When a Mn dopant on a Ga site complexed with a Cd dopant on a Ga site (Mn_Ga–Cd_Ga) in alpha-GaN (charge +1, spin 1, about Cs symmetry, nucleus: Mn with 4 N at 1.74 to 1.83 Å, part of the defect and with the most spin) is calculated with DD-PBE0 on HSE06 geometries (remark: transition-metal guests' couplings missed their lab check; the orbital term is left out, and may be large), the ⁵⁵Mn isotropic hyperfine coupling constant is -76.9 MHz and the A_aniso(⁵⁵Mn) (A∥ = A_iso + 2A_aniso) is -14.6 MHz.